Calculated properties

formula, symmetry, system, method, remark, result
vacancy-mediated diffusion of substitutional Cu paired with a vacancy on the Rh sublattice along the Σ3 (112)[11̄0] symmetric tilt boundary of CsCl-type RhAl, -, -, RPBE, not checked against measurements; a path might leave an antisite behind, "[111̄] migration barrier 3.22 eV; migration barrier along the easiest direction, referenced to bulk -0.09 eV; migration barrier in the easiest direction minus the bulk's, plus the segregation energy -0.88 eV"
SnF₄ (001), -, "reaction SnI* + F* + HI(g) → SnI2* + HF(g) at a top Sn atom (originally bonded to 6 F), 1.65 nm² cell", RPBE//r2SCAN+rVV10, not checked against measurements; a state may be metastable, ΔE_rxn for the ligand-uptake step 0.59 eV
alpha-quartz silica, P3₂21, "boron on the silicon site neighboring the copper interstitial (B_Si–Cuᵢ), net spin 1 μB at charge +1 and 0 μB at charge 0", HISS, such values missed their lab check, "energy released on relaxing charge state +1 from the equilibrium geometry of charge state 0 to its own 1.30 eV; electron–phonon coupling strength (Huang–Rhys factor) in charge state +1, from the geometry of charge state 0 55; effective phonon frequency ħΩ for charge state +1 in the +1/0 configuration coordinate diagram 19 meV; energy released on relaxing charge state 0 from the equilibrium geometry of charge state +1 to its own 1.35 eV; electron–phonon coupling strength (Huang–Rhys factor) in charge state 0, from the geometry of charge state +1 61; effective phonon frequency ħΩ for charge state 0 in the +1/0 configuration coordinate diagram 17 meV"
otherwise H-covered Si(001)-2×1, -, "band of the symmetric Si-H stretch of SiH3 bonded to Si (one mode per cell) at the reacting site after the step SiH3CH3(g) → SiH3* + CH3* (at the two atoms of one dimer (bare Si and bare Si)), 2.4 nm² cell", GGA-PBEsol, not checked against measurements; the product may have lower forms, surface-normal component of the infrared intensity per cell 24 km/mol
zirconium silicate, I4₁/amd, "hydrogen interstitial (Hᵢ), charge 0, spin 1/2, about C1 symmetry, nucleus: O with 1 Si at 1.61 Å and 2 Zr at 2.21 to 2.22 Å, 2.22 Å from the atom with the most spin", DD-PBE0 on HSE06 geometries, "this charge is never the stable one; the sign means little, as η is near 1", eQV_zz/h at the ¹⁷O nucleus -2.70 MHz
rutile TiO2 with 1 Al for Ti and 1 interstitial H in 8 formula units, -, "lowest arrangement found, (110) film at -2% biaxial strain, space group P1, the ideal rutile cell's axes a ≤ b", LDA, "the same calculation in r2SCAN+rVV10 missed its lab check; the cell is polar, so this may be a frozen ferroelectric's response; r2SCAN+rVV10 missed a lab check of how strain shifts anatase's soft mode; undoped rutile TiO2 comes out much too soft", relative contribution of the soft mode to the lattice dielectric constant along c 0.49
amorphous phase of In-Ga-Zn-O with 1:3:6 cation stoichiometry, -, "O atom (bonded to 1 Ga and 3 Zn; 3.75 Å from the defect) at interstitial H (charge +1; as a hydroxyl; nearest metals Ga at 2.5 Å, Zn at 2.6 Å, In at 3.0 Å, Zn at 3.0 Å and Zn at 3.1 Å)", r²SCAN, such values missed their lab check; a learned potential made the glass, electric quadrupole coupling constant C_Q of the O-17 nucleus -2.04 MHz; η (EFG) 0.77
amorphous gallium-zinc oxide (5:1 Ga:Zn), -, "Ga atom (bonded to 5 O; 3.92 Å from the defect) at interstitial H (charge -1; as H on metal; nearest metals Ga at 1.5 Å, Ga at 2.5 Å, Ga at 2.8 Å, Ga at 2.9 Å and Ga at 2.9 Å)", HSE06 on r2SCAN geometries, such values missed their lab check; a learned potential made the glass; usually not the lowest form at this charge; includes a lasting rearrangement of the glass, ⁷¹Ga quadrupolar coupling constant C_Q -13.0 MHz
Ru monomer at a close-packed step on Au(100), -, -, GGA-PBEsol, "the same calculation in r2SCAN+rVV10 missed its lab check on barriers; the adatom is metastable, as it's lower once it enters or rearranges the surface", energy barrier for adatom hops across the upper terrace 1.307 eV; step-edge diffusion barrier (hopping along the step's foot) 0.699 eV; energy barrier for an adatom at the upper step edge to hop down to the lower terrace 1.597 eV; Ehrlich–Schwoebel barrier for hopping (step-descent saddle energy minus terrace saddle energy) 0.297 eV
conversion of aqueous [Fe(C₅H₇O₂)(H₂O)₄]²⁺ to [Fe(C₅H₇O₂)₂(H₂O)₂]⁺ with uptake of one C₅H₇O₂⁻ and loss of 2 H₂O, -, "ligand, in any protonation state: acetylacetonate", LC-ωPBE-D3(BJ)/SMD//B3LYP-D4 with no outer waters, the same calculation in ωB97M-V/SMD missed its lab check; the method's mean absolute error on like measurements is 10.4 log units, log₁₀ K_bind (25 °C) 22.4
inward B diffusion at the C54 TiSi₂(131) surface with Si/Ti termination, -, "axes a < b < c, 1.4 B atoms/nm², from its most stable site up to 2.15 Å deep to that 2.15 to 4.3 Å deep", RPBE + harmonic transition-state theory on rescaled rev-vdW-DF2 geometries and vibrations, not checked against measurements; the saddle leads to a state with a displaced host atom, log10 of the rate coefficient in 1/s at 200 °C 0.6; log10 of the rate coefficient in 1/s at 300 °C 2.8; log10 of the rate coefficient in 1/s at 400 °C 4.3
amorphous In-Ga-Zn oxide (In:Ga:Zn = 1:1:2), -, "O atom (bonded to 2 In and 1 Zn; 3.42 Å from the defect) at an O vacancy holding one H (charge +1; as H on metal; the missing O was bonded to 2 In and 2 Zn; nearest metals Zn at 1.7 Å, In at 2.2 Å, In at 2.5 Å, Zn at 2.7 Å and Ga at 3.2 Å)", r²SCAN, "not checked against measurements; a learned potential made the glass; without the cell's charged background, about 0.2 eV higher per unit of positive charge; with the core hole its sign may differ", O 1s BE shift (initial state only) vs. mean O BE of the defect-free film -0.26 eV; change in the atom's initial-state O 1s binding energy on introducing the defect 0.01 eV
Pbcn Hf₀.₅Zr₀.₅O₂ (111) slab in vacuum (5 cation layers), -, "indexed on a 4.9 × 5.7 × 5.2 Å cell, Hf and Zr in alternate planes, with 4 H2O taken up on each face per 48 Å² cell", r2SCAN+rVV10, not checked against measurements; the bare film is only metastable; some molecules are loosely bound and turn easily; sensitive to the arrangement of H, "change in ionization potential relative to the bare film (from the bulk VBM, averaged over both surfaces) -0.72 eV"
"free-standing wz-ZnO(0001) (bulk space group P6_3mc, thickness of 7 cation layers)", -, "2×2 cell, with 2 × (OH⁻ added on the positive face and H⁺ added on the negative face), doped with 1 Ca for Zn per 36 Å² cell, dopants in the outermost cation layer at the polarization's positive face", r2SCAN+rVV10, not checked against measurements; sensitive to the arrangement of H, change in vacuum-level offset upon doping (positive-polarization face minus negative-polarization face) 0.41 eV
an isolated pair of neutral Os and Ir atoms, -, "lowest electronic state found, the interaction energy over the bare nuclei's repulsion", scalar-relativistic r2SCAN, "not checked against measurements; lacks spin-orbit coupling, which matters here", V(r)/[Z₁Z₂e²/(4πε₀r)] at a separation of 1.8 Å -5.15e-06; V(r)/[Z₁Z₂e²/(4πε₀r)] at a separation of 2 Å -9.07e-05
InAlP2 (P-4m2) with Si on 6.25% of the In sites (6.8×10²⁰ cm⁻³), -, "ordered alloy, periodic array of neutral dopants, at the undoped r2SCAN lattice, no spin-orbit coupling", TASK on r2SCAN geometries, the same calculation in HSE06 missed its lab check; the band is ill-defined at some k-points; the sampled k-points may miss some valleys, height of the Fermi level above the valence band top 2.644 eV; optical (conductivity) effective mass of electrons 0.498 mₑ; intraband plasma frequency 1.37 eV
single Mo adatom on the Al(111) surface whose outermost layer is one-quarter Sn, -, -, transition-state theory on RPBE, "not checked against measurements; the adatom is metastable, as it's lower once it enters or rearranges the surface; the adatom is partly embedded, or the surface buckles under it; the added element's arrangement is assumed; the prefactor is assumed, and may be tenfold off", jump rate per path along the easiest diffusion direction at 25 °C 1.7e-08 s⁻¹; jump rate per path along the easiest diffusion direction at 100 °C 0.00028 s⁻¹; jump rate per path along the easiest diffusion direction at 250 °C 21 s⁻¹; jump rate per path along the easiest diffusion direction at 400 °C 11000 s⁻¹
wurtzite-phase AlN(0001) layer between two platinum (111) contacts held at the same potential, -, "8 cation planes thick, fcc Pt strained to fit the film, abrupt single-domain model, with 1 N removed and 1 O added for each outermost cation at its top interface, polarized away from the top interface", RPBE on r2SCAN+rVV10 geometries, the same calculation in HSE06 missed its lab check; an electrode reconstructed, Schottky barrier for electrons Φ_Bn (P away from the contact) 2.41 eV; electron barrier Φ_e at the interface with positive bound polarization charge 3.03 eV; hole barrier Φ_h at the interface with negative bound polarization charge 1.96 eV; hole injection barrier at the electrode to which the polarization points 1.34 eV
β-silicon nitride, -, "palladium on the silicon site (PdSi), charge +1, spin 1/2, about Cs symmetry, nucleus: N with 2 Si at 1.75 Å and 1 Pd at 1.98 Å, 1.98 Å from the atom with the most spin", PBEsol on HSE06 geometries, -, ¹⁴N Fermi contact hyperfine constant 3.56 MHz; nitrogen-14 anisotropic hyperfine parameter (A∥ − a)/2 8.32 MHz; C_Q(¹⁴N) 3.42 MHz; spin density integrated over the atom's Voronoi cell 0.155 electrons
amorphous gallium-zinc oxide (1:5 Ga:Zn), -, "O atom (bonded to 1 Ga and 3 Zn; 3.73 Å from the defect) at interstitial H (charge -1; as a hydroxyl; nearest metals Zn at 2.5 Å, Zn at 2.5 Å, Zn at 3.3 Å, Zn at 3.4 Å and Zn at 3.6 Å)", r²SCAN, "such values missed their lab check; a learned potential made the glass; it may ionize in a larger cell; metals trap two of the electrons, and in HSE06 such forms are almost never as stable as charge +1", electric quadrupole coupling constant C_Q of the O-17 nucleus 2.65 MHz; η (EFG) 0.40
reaction Hf(CpH)Cl* → Hf(CpH)* + Cl* on Hf/N-terminated HfN(100), -, -, r2SCAN+rVV10//rev-vdW-DF2, this method puts whole depositions too far uphill, ΔE of reaction with adsorbates at infinite separation 0.57 eV
"Si0.5Ge0.5(100)-(2×1), with one H on each dimer atom", -, "N atom (in C4H12NSi; bonded to 2 C and Si) of the adsorbed product of the step Si-H* + SiH2(NEt2)2 → Si-SiH2(NEt2)* + HNEt2, coverage 0.82 per nm²", PBEsol ΔSCF on r2SCAN+rVV10 geometries, not checked against measurements; one random arrangement of the alloy; the product may have lower forms, core-level N 1s binding-energy shift relative to N bonded to 2 C and Si in gaseous SiH2(NEt2)2 -0.81 eV
short-circuited TiN(111)/Al₀.₆₇Sc₀.₃₃N(0001)/TiN(111) capacitor with a wurtzite film and Ti-terminated electrodes, -, "8 cation planes thick, ordered alloy with zigzag chains of the rarer cation, rock-salt TiN strained to fit the film, abrupt single-domain model, with Hf in place of all the outermost cations at its top interface, polarized toward the top interface, planes counted from the interface that the polarization points away from", r2SCAN+rVV10, not checked against measurements; the electrode is strained by up to 5.6%, layer-averaged cation Bader charge (cation layer 7) 2.02 e; layer-averaged cation Bader charge (cation layer 8) 1.34 e
gas-phase abstraction Cu(iPr-amd) + O → Cu(CH₃CH(CH₂)NC(CH₃)NCH(CH₃)CH₃) + OH, -, "iPr-amd: N,N'-diisopropylacetamidinate", r2SCAN-D4//ωB97X-D3(BJ), the same calculation in ωB97M-V missed its lab check on activation energies; the saddle lies below the separated products, transition-state enthalpy relative to the separated reactants at 298 K for the triplet pathway -275.5 kJ/mol